Within transition-state theory on RPBE with r²SCAN+rVV10's prefactor, an Mg monomer at an A step, the kind with square microfacets, on Mg(0001) (remark: the same calculation in r2SCAN+rVV10 missed its lab check on barriers; the prefactor is assumed, and may be tenfold off; only a scale, as the barrier is under 3 kT) is found to have a step-edge exchange rate per path for adatom descent at 25 °C of 8.9e+11 s⁻¹, a step-edge exchange rate per path for adatom descent at 100 °C of 9.3e+11 s⁻¹, a step-edge exchange rate per path for adatom descent at 250 °C of 9.8e+11 s⁻¹ and a step-edge exchange rate per path for adatom descent at 400 °C of 1e+12 s⁻¹.
Within transition-state theory on r²SCAN+rVV10, a single Sb adatom at an A step (with a square microfacet) of Au(111) (remark: this method missed its lab check on barriers; the prefactor is assumed, and may be tenfold off) is found to have a step-edge exchange rate per path for adatom descent at 25 °C of 1e+10 s⁻¹, a step-edge exchange rate per path for adatom descent at 100 °C of 3.2e+10 s⁻¹ and a step-edge exchange rate per path for adatom descent at 250 °C of 1.1e+11 s⁻¹.
the Co monomer at an A step (square microfacet) on Ag(111) was studied in transition-state theory on RPBE with r²SCAN+rVV10's prefactor (remark: the same calculation in r2SCAN+rVV10 missed its lab check on barriers; the prefactor is assumed, and may be tenfold off), where its step-edge exchange rate per path for adatom descent at 25 °C equals 4e+09 s⁻¹, its step-edge exchange rate per path for adatom descent at 100 °C equals 1.4e+10 s⁻¹ and its step-edge exchange rate per path for adatom descent at 250 °C equals 5.9e+10 s⁻¹.
Within transition-state theory on PBEsol, the Bi monomer at an A step (square microfacet) on Hf(0001) (remark: the same calculation in r2SCAN+rVV10 missed its lab check on barriers; the prefactor is assumed, and may be tenfold off) is found to have a step-edge exchange rate per path for adatom descent at 25 °C of 470000 s⁻¹, a step-edge exchange rate per path for adatom descent at 100 °C of 8.7e+06 s⁻¹, a step-edge exchange rate per path for adatom descent at 250 °C of 2.4e+08 s⁻¹ and a step-edge exchange rate per path for adatom descent at 400 °C of 1.5e+09 s⁻¹.
a single Ru atom adsorbed at the B step edge (triangular microfacet) of Re(0001) was studied in transition-state theory on PBEsol with r²SCAN+rVV10's prefactor (remark: the same calculation in r2SCAN+rVV10 missed its lab check on barriers; the prefactor is assumed, and may be tenfold off), where its step-edge exchange rate per path for adatom descent at 25 °C equals 7.8 s⁻¹, its step-edge exchange rate per path for adatom descent at 100 °C equals 1800 s⁻¹, its step-edge exchange rate per path for adatom descent at 250 °C equals 850000 s⁻¹ and its step-edge exchange rate per path for adatom descent at 400 °C equals 2.6e+07 s⁻¹.
Within transition-state theory on PBEsol, a single Ti atom adsorbed at the B step edge (triangular microfacet) of Pd(111) (remark: the same calculation in r2SCAN+rVV10 missed its lab check on barriers; the adatom is metastable, as it's lower once it enters or rearranges the surface; the program warned about an electronic state; the prefactor is assumed, and may be tenfold off) is found to have a step-edge exchange rate per path for adatom descent at 25 °C of 1.6e+10 s⁻¹, a step-edge exchange rate per path for adatom descent at 100 °C of 4.8e+10 s⁻¹ and a step-edge exchange rate per path for adatom descent at 250 °C of 1.7e+11 s⁻¹.
a single Ta atom adsorbed at the B step edge (triangular microfacet) of Ir(111) was studied in transition-state theory on RPBE with r²SCAN+rVV10's prefactor (remark: the same calculation in r2SCAN+rVV10 missed its lab check on barriers; the prefactor is assumed, and may be tenfold off), where its step-edge exchange rate per path for adatom descent at 25 °C equals 160000 s⁻¹, its step-edge exchange rate per path for adatom descent at 100 °C equals 4.5e+06 s⁻¹, its step-edge exchange rate per path for adatom descent at 250 °C equals 2e+08 s⁻¹ and its step-edge exchange rate per path for adatom descent at 400 °C equals 1.6e+09 s⁻¹.
Within transition-state theory on r²SCAN+rVV10 with PBEsol's prefactor, a single Ir atom adsorbed at the B step edge (triangular microfacet) of Pt(111) (remark: this method missed its lab check on barriers; functionals disagree on its spin; the slab's magnetism may be an artefact; the prefactor is assumed, and may be tenfold off) is found to have a step-edge exchange rate per path for adatom descent at 25 °C of 2.6e+06 s⁻¹, a step-edge exchange rate per path for adatom descent at 100 °C of 4.1e+07 s⁻¹, a step-edge exchange rate per path for adatom descent at 250 °C of 9.6e+08 s⁻¹ and a step-edge exchange rate per path for adatom descent at 400 °C of 5.5e+09 s⁻¹.
a single Ni adatom at a B step (with a triangular microfacet) of Ru(0001) was studied in transition-state theory on PBEsol (remark: the same calculation in r2SCAN+rVV10 missed its lab check on barriers; the prefactor is assumed, and may be tenfold off), where its step-edge exchange rate per path for adatom descent at 25 °C equals 3.4e-05 s⁻¹, its step-edge exchange rate per path for adatom descent at 100 °C equals 0.088 s⁻¹, its step-edge exchange rate per path for adatom descent at 250 °C equals 690 s⁻¹ and its step-edge exchange rate per path for adatom descent at 400 °C equals 99000 s⁻¹.